Computed values

Crystal	Space group	Case	Method	Remark	Result
Sn3SiO8	R-3	-	GGA-PBE	-	electron effective mass 0.15 m_e
Rb2SnI6	Fm-3m	-	HSE06@PBE	-	calculated VBM–CBM gap 0.81 eV
wurtzite AlP	-	under biaxial strain of +2% in the (0001) plane	MACE-MPA-0 (machine-learned potential)	without LO-TO splitting	highest optical phonon frequency at Γ 388 cm^-1
ordered Si1.5Ge0.5C	I-4m2, tetragonal	-	PET-MAD-S 1.6 (machine-learned potential)	without LO-TO splitting	highest optical phonon frequency at Γ 727 cm^-1
indium gallium nitride (In5GaN6)	P3m1, trigonal	-	MACE-MPA-0+D3(BJ) (machine-learned potential)	-	formation energy per atom -0.11 eV/atom
barium calcium titanium oxide (BaCaTi2O6)	P4mm, tetragonal	-	MACE-MPA-0 (machine-learned potential)	-	formation energy per atom -3.23 eV/atom
CoPt2NiSi4	Pm	-	GGA-PBEsol	-	cell volume per atom 13.2 Å3/atom
Ir-Pt-Co-Cu compound IrPtCo2Cu2	P3m1, trigonal	-	GGA-PBEsol	-	cell volume per atom 12.4 Å3/atom
Fe-Ir-Ni compound FeIr3Ni2	P3m1, trigonal	-	GGA-PBE	-	near-Fermi-level density of states (DOS, window half-width ≈ 0.2 eV) 1.458 states/eV per atom
TiPt	Pm-3m	on the lattice of HfPt	PW91	-	near-Fermi-level density of states (DOS, window half-width ≈ 0.2 eV) 1.687 states/eV per atom; Fermi-surface average of vF 3.312 10⁵ m/s; max. atomic spin moment ms 0.000 Bohr magnetons
MnPtNi2	Pmm2	+2% biaxial strain in the (001) plane, other dimensions held	DFT-LDA	-	magnetic moment per atom 1.21 μ_B/atom
Bi2TiCoO6	Fm-3m	-	r²SCAN	-	magnetic moment per atom 0.31 μ_B/atom
cadmium zinc tin oxide (CdZnSnO4)	Pmma, orthorhombic	under biaxial strain of -1.6% in the (001) plane	SevenNet-0 (machine-learned potential)	-	cell volume per atom 13.2 Å3/atom
Al3PAs2	I-4m2	-	GGA-PBEsol	doubtful	electron effective mass 0.32 m_e
sodium copper oxide (NaCu3O2)	R-3m, rhombohedral	-	GGA-PBEsol	-	calculated smallest direct gap 1.283 eV
magnesium zinc bismuth iodide (MgZnBiI)	P3m1, trigonal	-	PBE+D3	-	cell volume per atom 35.8 Å3/atom
Mg4SnSiO8	F-43m	-2.4% biaxial strain in the (001) plane	GGA-PBEsol	-	electron effective mass 0.34 m_e
Re4S3Se3Te2	P3m1, trigonal	-	rev-vdW-DF2	-	calculated VBM–CBM gap 0.00 eV
ordered LiCl0.8Br0.2	Immm, orthorhombic	at p = 5 GPa	GGA-PBEsol	-	longest Br–neighbour distance in the first coordination sphere 2.560 Å; volume strain εV -10.89 %
ordered Ge0.75Si0.25	P63mc, hexagonal	+1.5% shear deformation between [0001] and [1-100]	PET-MAD-S 1.6 (machine-learned potential)	-	lowest optical-branch frequency at the BZ center (negative for an imaginary mode) 52.41 cm^-1
ordered CsCl0.5Br0.5	P4/mmm, tetragonal	-	r²SCAN	-	calculated smallest direct gap 5.368 eV
Fe4CoPt5	P4/mmm	-	EAM (force field)	-	cell volume per atom 12.8 Å3/atom
chromium ruthenium cobalt nitride (Cr6RuCoN2)	P4/mmm, tetragonal	-	SevenNet-l3i5 (machine-learned potential)	-	cell volume per atom 10.7 Å3/atom
lithium gadolinium selenide (LiGdSe2)	R-3m, rhombohedral	-	GGA-PBEsol	-	cell volume per atom 22.7 Å3/atom